First-principles data

CaHfGe2 in Pmmn by r2SCAN meta-GGA -> volume per atom 20.8 Å³/atom
Sc$_{3}$ZrO in #8, (201) face by r2SCAN meta-GGA -> surface energy γ 1.46 J/m2
V$_{3}$Fe$_{5}$Zn$_{2}$ in #123 by r2SCAN meta-GGA (remark: the magnetic order is undecided) -> magnetic moment per atom 0.90 μ_B/atom
MgFe$_{4}$O$_{5}$ in #2 by r2SCAN+U -> mass density 5.37 g cm⁻³, energy above the convex hull of competing phases 23 meV per atom
Ca2Si in Fm-3m by HSEsol -> magnetic moment per atom 0.00 μ_B/atom
TmTe in P63/mmc by r2SCAN meta-GGA -> G-modulus 40.6 GPa, E 102 GPa
Mn$_{3}$Al$_{5}$ in #139, (001) face by r2SCAN meta-GGA -> surface energy γ 1.58 J/m2
HfSn$_{2}$O$_{6}$ in #14 by r2SCAN+rVV10 -> volume per atom 11.9 Å³/atom